{"formula": "H* on Si-terminated tetragonal WSi2(112) pre-covered with 4.8 CH3 nm⁻²", "case": "1.24 nm² cell", "xc": "rev-vdW-DF2", "shortest H–W bond length between adsorbate and surface [angstrom]": 1.74}